thermal ALD of Mo on Mo(110) from MoH2Cp2, then O3, doses: 10 Pa for 2 s then 100 Pa for 10 s, with 5 s purges
functional: a mean-field microkinetic model on optB88-vdW//rev-vdW-DF2 (worse than guessing on published processes)
remark: this model missed its lab check; the model has no sink for the precursor's carbon, so any that stays limits growth; saturation is unsure, as dense layers rebuild the surface; no growth of Mo, with solid MoO2 favoured; that may be false, as this functional puts deposition too far uphill
net Mo loading per cycle at T = 100 °C: 0.00 atoms/nm²

thermal ALD of Mo<sub>3</sub>Si on Si-terminated Mo<sub>3</sub>Si(110) using MoO<sub>2</sub>Br<sub>2</sub>, Si<sub>2</sub>Cl<sub>6</sub> and H<sub>2</sub> in sequence, doses: 10 Pa for 2 s then 100 Pa for 10 s then 100 Pa for 10 s, with 5 s purges
functional: a mean-field microkinetic model on r2SCAN+rVV10//rev-vdW-DF2 (worse than guessing on published processes)
remark: this model missed its lab check; saturation is unsure, as dense layers rebuild the surface; no growth of Mo3Si, with solid SiO2 favoured; that may be false, as this functional puts deposition too far uphill; not yet steady
net Mo loading per cycle at T = 100 °C: 0.0086 atoms/nm²
net Si loading per cycle at T = 100 °C: 0.0060 atoms/nm²
net Mo loading per cycle at T = 200 °C: 0.0086 atoms/nm²
net Si loading per cycle at T = 200 °C: 0.041 atoms/nm²